Computed values

Crystal; Case; Method; Remark; Oxygen-17 quadrupolar coupling C_Q [MHz]
amorphous InGaZnO4 (cooled at 3 K/ps); "O atom (bonded to 1 In, 1 Ga and 2 Zn; 2.99 Å from the defect) at an O vacancy holding one H (charge -1; as H on metal; the missing O was bonded to 1 Ga and 3 Zn; nearest metals Zn at 2.0 Å, Ga at 2.0 Å, In at 2.1 Å, Zn at 2.8 Å and Ga at 2.9 Å)"; LAK on r²SCAN geometries; "such values missed their lab check; a learned potential made the glass; metals trap two of the electrons, and in HSE06 such forms are almost never as stable as charge +1"; -1.74